First-principles data

Compound, Space group, Case, Method, Remark, Result
Pt2RuNiSi4, Pm, at 12 GPa, DFT (PBE), -, volume per atom 13.4 Å³ per atom
orthorhombic HfTi₂NbSi₈, Amm2, "biaxially strained by +4.5% in the (001) plane, cell otherwise fixed", DFT (PBEsol), -, DOS within ~0.4 eV of EF 0.388 states/eV per atom; strain energy per atom 64.55 meV/atom; average in-plane stress (tensile positive) 14.11 GPa
trigonal YAl₃Ga₂N₆, P3m1, -, r2SCAN0, -, computed lowest direct bandgap 3.224 eV
rhombohedral AuIn, R-3m, -, SevenNet-0 (machine-learned potential), doubtful: it relaxed to a cell whose proportions differ from the given one's by over 8%, volume per atom 21.9 Å³ per atom
NbW2ReSe8, P3m1, -, r2SCAN meta-GGA, -, DOS within ~0.4 eV of EF 0.290 states/eV per atom; spin polarization near the Fermi level 38.59 %; max. atomic spin moment ms 0.698 μ_B
orthorhombic InAuO, Cmme, -, DFT (PBE), -, DOS within ~0.4 eV of EF 0.131 states/eV per atom
orthorhombic Sn₂BiTaO₆, Pmm2, -, r2SCAN meta-GGA, doubtful, directionally averaged hole effective mass (harmonic mean) 0.736 m_e
orthorhombic ordered W₀.₆Mo₀.₄, Fmmm, -2% (001) biaxial strain, DFT (PBEsol), -, lattice parameter along the a axis 3.082 Å; cell parameter along the b axis 4.363 Å; c 22.64 Å; density 16.21 g cm⁻³; average nearest-neighbour interatomic distance 2.671 Å; d_min(Mo–first shell) 2.671 Å
monoclinic Co₃SnP₄O₁₆, Pm, -, PBE+U, -, total magnetic moment per atom 0.12 μB per atom
rhombohedral Sb₂Se₂Te, R3m, -1.5% (0001) biaxial strain, PBE0, -, computed lowest direct bandgap 0.831 eV
orthorhombic ScMnCo, Imma, -, WC, not the ground state, DOS within ~0.2 eV of EF 0.919 states/eV per atom; spin polarization near the Fermi level 4.67 %; max. atomic spin moment ms 0.997 μ_B
tetragonal ordered InP₀.₅As₀.₅, P-4m2, -, DFT (PBEsol), doubtful: the gap is so narrow that the bands may be crossed or inverted, computed energy band gap 0.06 eV